Simulation summary

With r2SCAN, for the best-conducting or the mean polarisation, we obtain for Ruddlesden-Popper Sr3Mo2O7 (space group I4/mmm) a lowest plasmon energy ħω_p (highest-conductivity or averaged polarization) of 1.01 eV.

Calculations on SrHf3N4 (space group R-3m) with r2SCAN, for the best-conducting or the mean polarisation yield a lowest plasmon energy ħω_p (highest-conductivity or averaged polarization) of 2.35 eV.

Calculations on Sr7In3N2 (space group Cmmm) with r2SCAN, for the best-conducting or the mean polarisation (remark: above a zero of ε1 at 0.70 eV that is too damped to count) yield a lowest plasmon energy ħω_p (highest-conductivity or averaged polarization) of 6.93 eV.

Calculations on NbVCo (space group Amm2) with r2SCAN, for the best-conducting or the mean polarisation yield a lowest plasmon energy ħω_p (highest-conductivity or averaged polarization) of 9.97 eV.

Calculations on Pd3Se2 (space group R32) (wavelength: 550, thickness: 10) with r2SCAN+rVV10, for the best-conducting or the mean polarisation (remark: above a zero of ε1 at 0.48 eV that is too damped to count) yield a lowest plasmon energy ħω_p (highest-conductivity or averaged polarization) of 17.05 eV.

With r2SCAN+rVV10, for the best-conducting or the mean polarisation, we obtain for orthorhombic BiMnO3 (remark: above a zero of ε1 at 0.90 eV that is too damped to count) a lowest plasmon energy ħω_p (highest-conductivity or averaged polarization) of 10.84 eV.

Calculations on LaMn2Si2 (space group I4/mmm) with r2SCAN, for the best-conducting or the mean polarisation (remark: above a zero of ε1 at 0.44 eV that is too damped to count) yield a lowest plasmon energy ħω_p (highest-conductivity or averaged polarization) of 14.80 eV.

Calculations on TiTeS (space group P2_1/m) with r2SCAN+D4, for the best-conducting or the mean polarisation (remark: above a zero of ε1 at 0.28 eV that is too damped to count) yield a lowest plasmon energy ħω_p (highest-conductivity or averaged polarization) of 6.51 eV.

With PBEsol, for the best-conducting or the mean polarisation, we obtain for Sc2Sn5 (space group Pmmn) (wavelength: 633, thickness: 10) a lowest plasmon energy ħω_p (highest-conductivity or averaged polarization) of 13.89 eV.

With r2SCAN, for the best-conducting or the mean polarisation, we obtain for Rh2ZrSi (space group Cmcm) (remark: above a zero of ε1 at 0.95 eV that is too damped to count) a lowest plasmon energy ħω_p (highest-conductivity or averaged polarization) of 20.37 eV.

With PBEsol, for the best-conducting or the mean polarisation, we obtain for Zr4Pd2O (space group Fd-3m) (wavelength: 633, thickness: 10) (remark: above a zero of ε1 at 0.46 eV that is too damped to count) a lowest plasmon energy ħω_p (highest-conductivity or averaged polarization) of 13.74 eV.

With r2SCAN+U, for the best-conducting or the mean polarisation, we obtain for Ruddlesden–Popper Sr4V3O10 (wavelength: 633, thickness: 10) a lowest plasmon energy ħω_p (highest-conductivity or averaged polarization) of 1.13 eV and a threshold energy for interband transitions to give ε″ = 1 (most conductive or averaged polarisation) of 2.61 eV.

With r2SCAN, for the best-conducting or the mean polarisation, we obtain for Sc6CN2 (space group C2/m) (remark: above a zero of ε1 at 1.08 eV that is too damped to count) a lowest plasmon energy ħω_p (highest-conductivity or averaged polarization) of 12.52 eV.

Calculations on PuRuB4 (space group Cmmm) (wavelength: 633, thickness: 10) with r2SCAN, for the best-conducting or the mean polarisation (remark: above a zero of ε1 at 0.21 eV that is too damped to count) yield a lowest plasmon energy ħω_p (highest-conductivity or averaged polarization) of 19.42 eV.

With r2SCAN, for the best-conducting or the mean polarisation, we obtain for TiNiZn3 (space group Pm-3m) (remark: above a zero of ε1 at 0.32 eV that is too damped to count) a lowest plasmon energy ħω_p (highest-conductivity or averaged polarization) of 13.76 eV.

With r2SCAN+rVV10, for the best-conducting or the mean polarisation, we obtain for LaRu2Ge2 (space group I4/mmm) (wavelength: 633, thickness: 10) (remark: above a zero of ε1 at 1.51 eV that is too damped to count) a lowest plasmon energy ħω_p (highest-conductivity or averaged polarization) of 14.51 eV.

Calculations on Tc2Al (space group I4/mmm) with r2SCAN, for the best-conducting or the mean polarisation (remark: above a zero of ε1 at 0.80 eV that is too damped to count) yield a lowest plasmon energy ħω_p (highest-conductivity or averaged polarization) of 18.86 eV.

Calculations on Cr5Se6S2 (space group C2/m) (wavelength: 633, thickness: 10) with r2SCAN, for the best-conducting or the mean polarisation (remark: above a zero of ε1 at 0.48 eV that is too damped to count) yield a lowest plasmon energy ħω_p (highest-conductivity or averaged polarization) of 20.45 eV.

With r2SCAN, for the best-conducting or the mean polarisation, we obtain for Li2Cu7Zn3 (space group Fmmm) a lowest plasmon energy ħω_p (highest-conductivity or averaged polarization) of 10.49 eV.

Calculations on Li2PdIn (space group F-43m) (wavelength: 532, thickness: 10) with PBEsol, for the best-conducting or the mean polarisation (remark: above a zero of ε1 at 3.84 eV that is too damped to count) yield a lowest plasmon energy ħω_p (highest-conductivity or averaged polarization) of 6.62 eV.

With r2SCAN+rVV10, for the best-conducting or the mean polarisation, we obtain for MgZr5N6 (space group P-3m1) a lowest plasmon energy ħω_p (highest-conductivity or averaged polarization) of 2.59 eV.

Calculations on PrSbTe (space group P4/nmm) with r2SCAN, for the best-conducting or the mean polarisation (remark: above a zero of ε1 at 1.97 eV that is too damped to count) yield a lowest plasmon energy ħω_p (highest-conductivity or averaged polarization) of 15.13 eV.

With PBEsol, for the best-conducting or the mean polarisation, we obtain for CaCr4C4 (space group I4/m) (wavelength: 555, thickness: 200) (remark: above a zero of ε1 at 0.50 eV that is too damped to count) a lowest plasmon energy ħω_p (highest-conductivity or averaged polarization) of 9.88 eV.

With r2SCAN, for the best-conducting or the mean polarisation, we obtain for MgGa2 (space group P6/mmm) a lowest plasmon energy ħω_p (highest-conductivity or averaged polarization) of 13.62 eV.